Calculated properties

With HSE06, we obtain for the (100) surface of SrMg2SnSi (space group I4mm) (6.9 Å film) (remark: doubtful: it includes the strain energy of another functional's geometry) a surface formation energy of 0.89 J/m2.
With WC, we obtain for the (110) face of PtRhRu2 (space group P4mm, tetragonal) (5.7 Å thick film) (remark: doubtful: it includes the strain energy of another functional's geometry) a surface formation energy of 3.07 J/m2.